ZnSc2GeO6 (No. 146) was studied in DFT (r2SCAN), where its rms displacement of O along c at 298 K equals 0.078 Å and its root-mean-square displacement of oxygen perpendicular to the c axis at 298 K equals 0.072 Å.
Within DFT (r2SCAN), Cu2MgSiSe2S2 (No. 5) is found to have a root-mean-square displacement of copper atoms along a at 298 K of 0.126 Å, a root-mean-square displacement of copper atoms along b at 298 K of 0.127 Å, an rms displacement of Cu along c at 298 K of 0.127 Å, a root-mean-square displacement of magnesium atoms along a at 298 K of 0.130 Å, a root-mean-square displacement of magnesium atoms along b at 298 K of 0.110 Å and an rms displacement of Mg along c at 298 K of 0.110 Å.
Within r2SCAN+U, TiTaV2O6 (P1) is found to have a root-mean-square displacement of vanadium atoms along a at 298 K of 0.064 Å, a root-mean-square displacement of vanadium atoms along b at 298 K of 0.064 Å, an rms displacement of V along c at 298 K of 0.064 Å, a root-mean-square displacement of oxygen atoms along a at 298 K of 0.072 Å, a root-mean-square displacement of oxygen atoms along b at 298 K of 0.073 Å and an rms displacement of O along c at 298 K of 0.073 Å.
Cu2CdSnSe3S (No. 8) was studied in DFT (r2SCAN), where its root-mean-square displacement of copper atoms along a at 298 K equals 0.141 Å, its root-mean-square displacement of copper atoms along b at 298 K equals 0.136 Å, its rms displacement of Cu along c at 298 K equals 0.143 Å, its root-mean-square displacement of cadmium atoms along a at 298 K equals 0.127 Å, its root-mean-square displacement of cadmium atoms along b at 298 K equals 0.129 Å and its rms displacement of Cd along c at 298 K equals 0.132 Å.
Within r2SCAN+U, TiV2MoO6 (R3) is found to have an rms displacement of O along c at 298 K of 0.076 Å and a root-mean-square displacement of oxygen perpendicular to the c axis at 298 K of 0.074 Å.
GaAl2P3 (No. 9) was studied in DFT (r2SCAN), where its root-mean-square displacement of phosphorus atoms along a at 298 K equals 0.078 Å, its root-mean-square displacement of phosphorus atoms along b at 298 K equals 0.078 Å and its rms displacement of P along c at 298 K equals 0.078 Å.
Within r2SCAN+rVV10, ZrGeSeS3 (Cmc21) is found to have a root-mean-square displacement of zirconium atoms along a at 298 K of 0.068 Å, a root-mean-square displacement of zirconium atoms along b at 298 K of 0.098 Å, an rms displacement of Zr along c at 298 K of 0.086 Å, a root-mean-square displacement of germanium atoms along a at 298 K of 0.086 Å, a root-mean-square displacement of germanium atoms along b at 298 K of 0.111 Å and an rms displacement of Ge along c at 298 K of 0.089 Å.
Within r2SCAN+U, MnSnO4 (Cmmm) is found to have a root-mean-square displacement of manganese atoms along a at 298 K of 0.050 Å, a root-mean-square displacement of manganese atoms along b at 298 K of 0.054 Å, an rms displacement of Mn along c at 298 K of 0.051 Å, a root-mean-square displacement of tin atoms along a at 298 K of 0.058 Å, a root-mean-square displacement of tin atoms along b at 298 K of 0.056 Å and an rms displacement of Sn along c at 298 K of 0.045 Å.
Within DFT (r2SCAN), B3AsO6 (No. 5) is found to have a root-mean-square displacement of boron atoms along a at 298 K of 0.075 Å, a root-mean-square displacement of boron atoms along b at 298 K of 0.095 Å, an rms displacement of B along c at 298 K of 0.074 Å, a root-mean-square displacement of arsenic atoms along a at 298 K of 0.082 Å, a root-mean-square displacement of arsenic atoms along b at 298 K of 0.080 Å and an rms displacement of As along c at 298 K of 0.108 Å.
Within r2SCAN+rVV10, CuGaSnSe4 (No. 82) is found to have an rms displacement of Cu along c at 298 K of 0.132 Å, a root-mean-square displacement of copper perpendicular to the c axis at 298 K of 0.130 Å, an rms displacement of Ga along c at 298 K of 0.105 Å, a root-mean-square displacement of gallium perpendicular to the c axis at 298 K of 0.105 Å, an rms displacement of Sn along c at 298 K of 0.095 Å and a root-mean-square displacement of tin perpendicular to the c axis at 298 K of 0.108 Å.
Within r2SCAN+U, NiFeTa4O12 (No. 65) is found to have a root-mean-square displacement of tantalum atoms along a at 298 K of 0.080 Å, a root-mean-square displacement of tantalum atoms along b at 298 K of 0.073 Å, an rms displacement of Ta along c at 298 K of 0.066 Å, a root-mean-square displacement of oxygen atoms along a at 298 K of 0.079 Å, a root-mean-square displacement of oxygen atoms along b at 298 K of 0.077 Å and an rms displacement of O along c at 298 K of 0.070 Å.
BaRuSbO6 (No. 149) was studied in DFT (r2SCAN), where its rms displacement of Ba along c at 298 K equals 0.079 Å, its root-mean-square displacement of barium perpendicular to the c axis at 298 K equals 0.103 Å, its rms displacement of Ru along c at 298 K equals 0.084 Å, its root-mean-square displacement of ruthenium perpendicular to the c axis at 298 K equals 0.064 Å, its rms displacement of Sb along c at 298 K equals 0.081 Å and its root-mean-square displacement of antimony perpendicular to the c axis at 298 K equals 0.065 Å.